{"compound": "surface reaction MoOI_ads → MoI_ads + O_ads on single-crystal Mo(321)", "method": "rev-vdW-DF2", "Mo-O distance in the transition state (breaking bond) [Å]": 2.53, "magnitude of the transition state's imaginary frequency (rigid slab) [cm-1]": 109, "net Bader charge on the adsorbate in the transition state [e]": -1.29, "zero-point correction to the forward barrier [eV]": -0.02}